Crystal & Space group & System & Method & Result \\
\hline
CsInO2 & I-42d & - & hybrid DFT (HSE06) & calculated minimum direct band gap 3.41 eV \\
KMgSb & F-43m & - & hybrid DFT (HSE06) & calculated bandgap 1.25 eV \\
Ba2UO5 & C2/c & temperature: 300 & Boltzmann equation in PET-OMat, on a structure that the potential relaxed and DFT didn't & proportion of lattice thermal conductivity due to interband phonon tunnelling at 300 K (Boltzmann transport, machine-learned interatomic potential) 10 %; MLIP-BTE ratio of four-phonon to total scattering for heat-conducting modes at T = 300 K 6 %; phonon mean-free-path at a normalised accumulated thermal conductivity of 0.5 at 300 K (Peierls–Boltzmann equation, ML interatomic potential) 21.5 nm \\
CaB2O3F2 & C2 & - & DFT (r2SCAN) & calculated bandgap 6.59 eV \\